Calculated properties

thortveitite-type magnesium pyrophosphate was studied in PBE+D3(BJ), where its electron band mass equals 0.46 m₀.
Within PBEsol, GeSi3O8 (P3) (-1.6% uniaxial strain along [0001]) is found to have an electron band mass of 0.63 m₀.
Within SCAN, HgMgTe3Zn (Imm2) (ε_biax = +2% in the (001) plane) is found to have an electron band mass of 0.08 m₀.
Within PBE, AlIn2P3 (P3m1) (+1.6% uniaxial strain parallel to [0001]) is found to have an electron band mass of 0.09 m₀.
Ca5OSe4 (I4/mmm) was studied in PBE+D3, where its electron band mass equals 0.46 m₀.
Within WC, AlCu2GaO4 (P-3m1) (ε_biax = -2% in the (0001) plane) is found to have an electron band mass of 0.52 m₀.
rock-salt cesium chloride was studied in PBEsol, where its electron band mass equals 0.40 m₀.
PtS4Ti (C2/m) (lattice parameters set to ZrPtS4 values) was studied in r2SCAN, where its electron band mass equals 0.53 m₀.
Within PBEsol, InN4Sc2Y (Pmm2) (ε_biax = -1% in the (001) plane) is found to have an electron band mass of 0.25 m₀.
α-PbO2-type tin dioxide (Pbcn) was studied in PBE, where its electron band mass equals 0.16 m₀. Measurements on SnO2 (P42/mnm) find an electron mass of 0.3 m_e (density-of-states).
Within WC, vanadyl phosphate (C2/m) (remark: doubtful) is found to have an electron band mass of 4.16 m₀.
Cs4O6SW (P3) was studied in LDA (remark: doubtful), where its electron band mass equals 5.52 m₀.